Calculated properties

1. CuCl2, sheet, +2.4% uniaxial strain in its plane, at right angles to a shortest lattice vector: r²SCAN VBM depth below vacuum 7.10 eV
2. USbAsO6, sheet, +2% biaxial strain in its plane: HSE (remark: doubtful) VBM depth below vacuum 6.99 eV
3. ordered GeSe0.5Te0.5, 2D form, -1.5% uniaxial strain along the shortest lattice vector: GGA-PBEsol (remark: doubtful) VBM depth below vacuum 4.08 eV
4. BiSbTe3, sheet: PBEsol+D3(BJ) VBM depth below vacuum 5.13 eV